| Formula | Case | Method | Remark | Energy of the initial state relative to the neutral dangling bond alone, H2 in the gas and an electron at the conduction edge of Si0.25Ge0.75 [eV] | Energy of the transition state relative to the neutral dangling bond alone, H2 in the gas and an electron at the conduction edge of Si0.25Ge0.75 [eV] | Energy of the final state relative to the neutral dangling bond alone, H2 in the gas and an electron at the conduction edge of Si0.25Ge0.75 [eV] |
|---|---|---|---|---|---|---|
| interfacial Ge dangling bond (Si₂Ge back-bonds) at SiO2 on unstrained Si0.25Ge0.75(001) | 0.9 Å into the Si0.25Ge0.75 from interface 1, total charge -1, reaction: Ge-H + H in a bond of the channel → bare Ge + H2 | HISS | one path at one site in one model; the bonds that change differ from those named; the same calculation in HSE06 missed its lab check | -0.26 | 0.32 | -0.60 |